Simulation summary

At the PBEsol level, AsN2NbTa2 (Amm2) shows a B0 of 273 GPa. At the PET-MAD-S 1.6+D3(BJ) (machine-learned potential) level, AgAuRb2S2 (P-6m2) shows a formation energy per atom of -0.8 eV/atom. At the r2SCAN+SOC level, PtTi4 (R-3m) shows a V/N of 16 Å³ per atom. According to PBEsol, BMg2OSc6 (Fm-3m) has a formation energy per atom of -0.7 eV/atom.